C14 TaCo2, Ru incorporated on the Co sublattice (site 2 of 2), 1-in-24 replacement by DFT (PBE) (remark: doubtful) → net spin moment of the cell 5.434 μB
normal spinel Zn2SnO4, neutral vacancy on the Sn sublattice, supercell size: 28 atoms by DFT (PBE) (remark: doubtful) → net spin moment of the cell 4.002 μB
ordered Ge0.5Si2.5N4 [I-4, #82], O incorporated on the N sublattice (next to 1 Ge and 2 Si), 1-in-16 replacement by revPBE → net spin moment of the cell 1 μB, largest spin moment on one atom 0.406 μB
ordered Al0.5Ga0.5As0.5Sb0.5 [Pm, #6], neutral Al on the As site (site 2 of 2), supercell size: 32 atoms by DFT-LDA (remark: doubtful) → net spin moment of the cell 0.316 μB, largest spin moment on one atom 0.019 μB
ordered AgBr0.5I0.5 [R3m, #160], S incorporated on the Br sublattice, 1-in-7 replacement by DFT (PBEsol) (remark: doubtful) → net spin moment of the cell 0.028 μB, largest spin moment on one atom 0.003 μB
ordered Ge1.5Si1.5N4 [R3, #146], Ga incorporated on the Ge sublattice, 1-in-6 replacement by mBJ → net spin moment of the cell 1 μB, largest spin moment on one atom 0.460 μB
rutile-type CoF2, Fe incorporated on the Co sublattice, -1.6% (001) epitaxial strain, dopant fraction 1/8 by DFT (PBEsol) → net spin moment of the cell 25 μB, largest spin moment on one atom 3.497 μB
ordered AlAs0.5Sb0.5 [R3m, #160], Sn incorporated on the Al sublattice (next to 3 As and 1 Sb), 1-in-14 replacement by DFT (PBE) (remark: doubtful) → net spin moment of the cell 0.238 μB, largest spin moment on one atom 0.027 μB
Ba2ScTaO6 [Amm2, #38], Cl incorporated on the O sublattice (next to 2 Ta), 1-in-18 replacement by DFT (PBE) (remark: doubtful) → net spin moment of the cell 0.112 μB, largest spin moment on one atom 0.028 μB
GeC3O8 [C2], Ga substituting for C (site 2 of 2), 1 in 6 by r2SCAN meta-GGA → net spin moment of the cell 1 μB, largest spin moment on one atom 0.169 μB
ordered In0.75Ga0.25N [Pm, #6], Si incorporated on the N sublattice (site 4 of 4), doped with 6.25% silicon by DFT-LDA (remark: doubtful: the moment doesn't fit the electron count, so bands are partly filled on this k-mesh) → net spin moment of the cell 0.710 μB, largest spin moment on one atom 0.108 μB
Ba2ZrSnO6 [P4/mmm, #123], Cl incorporated on the O sublattice (next to 1 Sn and 1 Zr), 1-in-24 replacement by HSE06+D3(BJ) (remark: doubtful) → net spin moment of the cell 0.250 μB, largest spin moment on one atom 0.022 μB
Sb2S3, I incorporated on the S sublattice (6-fold site) in a sheet, doped with 16.7% iodine, biaxially strained in-plane by -0.5% by HSEsol (remark: doubtful) → net spin moment of the cell 0.000 μB, largest spin moment on one atom 0.000 μB
InGaAl2Se6 [R3], neutral In interstitial, 30-atom cell by PBE+D3(BJ) (remark: doubtful) → net spin moment of the cell 0.000 μB, largest spin moment on one atom 0.000 μB
HfZr3O8 [Pmm2], V substituting for Zr (site 2 of 2), 1 in 12 by DFT (PBE) → net spin moment of the cell 1 μB
zinc blende BP [F-43m, #216], Hg incorporated on the B sublattice, 1-in-27 replacement by mBJ (remark: doubtful) → net spin moment of the cell 0.407 μB, largest spin moment on one atom 0.055 μB
rock salt MgO, Cl incorporated on the O sublattice, 1-in-16 replacement by r2SCAN meta-GGA (remark: doubtful) → net spin moment of the cell 0.000 μB, largest spin moment on one atom 0.000 μB
α-Ge3N4, neutral vacancy on the Ge sublattice (site 2 of 2), supercell size: 28 atoms by DFT-LDA → net spin moment of the cell 3.991 μB, largest spin moment on one atom 0.799 μB
ordered W0.5Mo0.5SeTe [P3m1, #156], neutral Mo on the Te site (next to 3 Mo), supercell size: 24 atoms by r2SCAN meta-GGA → net spin moment of the cell 2 μB, largest spin moment on one atom 1.735 μB
Ti2NbVO8 [P1, #1], neutral Nb on the Ti site (site 2 of 2), supercell size: 36 atoms by r2SCAN meta-GGA (remark: doubtful: the moment doesn't fit the electron count, so bands are partly filled on this k-mesh) → net spin moment of the cell 6.852 μB, largest spin moment on one atom 1.345 μB
Si4Ge3Sn [Pm], neutral Si vacancy (site 3 of 4), under +0.75% of biaxial strain in the (100) plane (on the ordered crystal's own axes), 32-atom cell by DFT (PBEsol) (remark: doubtful) → net spin moment of the cell 0.342 μB, largest spin moment on one atom 0.055 μB
cubic BaTiO3, neutral vacancy on the Ba sublattice, supercell size: 35 atoms by DFT (PBEsol) (remark: doubtful) → net spin moment of the cell 2 μB
ordered Sn0.6Ge0.4 [Cm, #8], neutral vacancy on the Sn sublattice (site 2 of 6), supercell size: 30 atoms by DFT (PBE) (remark: doubtful) → net spin moment of the cell 0.195 μB, largest spin moment on one atom 0.036 μB
BC2N [Pmm2, #25], S incorporated on the B sublattice, 1-in-8 replacement by DFT (PBEsol) → net spin moment of the cell 1 μB, largest spin moment on one atom 0.244 μB